Calculated properties

With HSE06 hybrid DFT, we obtain for Cr substituting for Mo in Mo3Pt2N (P4132) (1 in 12) a calculated E_LUMO − E_HOMO of 0.000 eV.

Calculations on the point defect Hg_In in yttrium indium oxide (Pnma) (1 of 8 replaced) with DFT (PBEsol) yield a ΔE_sub of 4.49 eV.

Calculations on an ultrathin sheet of GeSiS3 (P21/c) (2 layers thick) with HSE06 hybrid DFT yield a calculated minimum direct band gap of 3.074 eV.

Calculations on Ta2Mo4B3C (Amm2) with DFT (PBEsol) (remark: doubtful: the cell and its end members may not have kept one structure) yield a mixing energy relative to TaMo2B2 and TaMo2C2 in the P4/mbm structure of 36.27 meV per atom.

With TM, we obtain for CuClI (C2/m) (remark: doubtful: it includes the strain energy of another functional's geometry) a formation energy from the elements of -0.43 eV/atom.

With MS1, we obtain for the calcium molybdate (110) surface (I41/amd) (t_film = 5.2 Å) (remark: doubtful: it includes the strain energy of another functional's geometry) an E_surf of 0.50 J/m^2.

With r2SCAN meta-GGA, we obtain for the neutral point defect V_Rh (12-fold site) in SrRh6GeAs3 (P-6m2) (33-atom supercell) a mean outward relaxation of the nearest neighbours around the defect of -0.020 Å and a maximum host-atom displacement Δr_max of 0.091 Å.

With MACE-MPA-0+D3(BJ) (machine-learned potential), we obtain for GaSBr (Pmn21) a formation energy from the elements of -0.96 eV/atom.

Calculations on BaMgZr2O6 (I-42m) with DFT (PBEsol) (remark: doubtful: the cell and its end members may not have kept one structure) yield a mixing energy relative to BaZrO3 and MgZrO3 in the I4/mcm structure of -16.25 meV per atom.

With r2SCAN+D3(BJ), we obtain for γ-H4NI a calculated bandgap of 4.25 eV.

With DFT (PBEsol), we obtain for the LaIr2GeP (100) surface (P4/nmm) (t_film = 4.1 Å) an E_surf of 1.36 J/m^2.

With r2SCANh, we obtain for Bi substituting for Ge in ZnAl2GeN4 (I-42m) (1 in 5) a calculated max. energy gap near EF of 1.623 eV, a calculated E_LUMO − E_HOMO of 0.915 eV, a net magnetic moment of the simulation cell (spin only) of 1 μ_B and a highest spin magnetic moment among all atomic sites of 0.190 μ_B.